crystal  space group  system  functional  remark  result
body-centered cubic titanium  -  -  revPBE  -  DOS near E_F (about ±0.2 eV) 2.384 states/eV per atom; average v_F 2.901 10⁵ m/s
GaNbCGe  R3m  -  LDA  -  DOS near E_F (about ±0.2 eV) 0.433 states/eV per atom; average v_F 6.025 10⁵ m/s
ordered Si₀.₅Sn₀.₅  Fm3̄m, No. 225  +1.5% isotropic strain within the (001) plane  PBE  -  DOS near E_F (about ±0.2 eV) 0.553 states/eV per atom; average v_F 12.47 10⁵ m/s; energy relative to the unstrained structure 5.821 meV per atom; average in-plane stress (σ_xx + σ_yy)/2 (tensile > 0) 2.566 GPa
PdFeMn₆  Pm3̄, No. 200  -  PBEsol  not the ground state; doubtful: the average over energy may be far from the value at the Fermi level itself, and can even change the other way  DOS near E_F (about ±0.2 eV) 1.567 states/eV per atom